With DFT-PBEsol, we obtain for the band of the wag of SiH2 bonded to Ge and Si (one mode per cell) at the reacting site after the step Si2H6(g) → Si2H5* + H* (at two bonded surface atoms (bare Ge and bare Ge)) on Si(110) surface with all other sites capped by H (1.3 nm² per periodic cell) (remark: not checked against measurements; the product may have lower forms) an infrared intensity (per cell, field normal to the surface) of 60 km/mol.